Computed values

Y3Ir2Ga7 (Cmmm, #65), 193Ir Mössbauer spectrum | DFT (r2SCAN) | quadrupole splitting (Ir): -1.94 mm/s | field gradient Vzz (Ir): -12.2 ×10²¹ V/m² | field gradient's asymmetry (Ir): 0.44